Crystal, Symmetry, Method, ion-clamped dielectric constant
orthorhombic AsCuGeS, "Pca2_1, No. 29", DFT (r2SCAN), 13.31